First-principles data

- NaEuP3O9 [P-1]: HSE06 calculated band gap 2.99 eV
- Ag3BiO3 [I4_1]: HSE06 calculated band gap 2.62 eV
- ordered Rb0.5Li0.5AlCl4 [R-3]: HSE06 calculated band gap 7.03 eV
- SrHfBr6 [C2/m]: HSE06 calculated band gap 4.11 eV
- TlFe2SnO6 [P1]: HSE06 calculated band gap 0.24 eV
- Au4In2BiSb [I4/mmm]: r²SCAN calculated band gap 0.00 eV
- ZrAgZn [C2/m]: r²SCAN calculated band gap 0.00 eV
- Fe2Ni9Pd [P4/mmm]: r²SCAN calculated band gap 0.00 eV
- ordered SrGa3.5Al0.5 [P-4m2]: r²SCAN calculated band gap 0.00 eV
- Sr3Rh7Cu2 [R-3m]: r²SCAN calculated band gap 0.00 eV
- Bi6TeO12 [R-3]: HSE06 calculated band gap 3.59 eV
- Fr4Pd(PO4)2 [P-1]: HSE06 calculated band gap 3.95 eV
- Ba8Au2S [C2/m]: HSE06 calculated band gap 0.00 eV
- Ra2BiIrO6 [Fm-3m]: HSE06 calculated band gap 1.17 eV
- Tl2CuHgI6 [C2/m]: HSE06 calculated band gap 1.10 eV
- K4GeBr6 [P4/mnc]: HSE06 calculated band gap 3.95 eV
- TlTa3O6(SeO3)2 [P-3m1]: HSE06 calculated band gap 4.19 eV
- NaErO2 [R-3m]: HSE06 (remark: 4f levels left out) calculated band gap 5.88 eV
- Ag2Te [P4/nmm]: HSE06 calculated band gap 0.00 eV; vs experimental value: Ag2Te (α, monoclinic, P21/c): band gap 0.1 eV
- ScCuSn [P63mc]: HSE06 calculated band gap 0.00 eV
- Ca3Mg2Cu2Sb4 [P-3m1]: HSE06 calculated band gap 0.62 eV
- chromium phosphorus tetrasulfide [P-1]: HSE06 calculated band gap 2.33 eV; vs experimental value: CrPS4 (C2): optical gap 2.0 eV (few-layer flake, absorption edge from linear fit, differential reflectance)
- normal spinel Mg2TiO4 [Fd-3m]: HSE06 calculated band gap 6.30 eV
- RbMgUCl6 [P-31c]: HSE06 calculated band gap 3.21 eV
- K2FeBr4 [P-1]: HSE06 calculated band gap 3.62 eV
- (H3O)2KAlF6 [Pa-3]: HSE06 calculated band gap 9.35 eV
- Rb2Np3O8(TeO3)2 [P-1]: r²SCAN+U calculated band gap 1.90 eV
- BaAl2Ge2O8 [C2/c]: HSE06 calculated band gap 5.93 eV
- NaAlVF6 [P-31c]: HSE06 calculated band gap 4.31 eV
- Na3PtF7 [Cm]: HSE06 calculated band gap 4.34 eV
- InSnS2 [P-1]: HSE06 calculated band gap 0.86 eV
- RaCrAsO [P4/nmm]: HSE06 calculated band gap 0.00 eV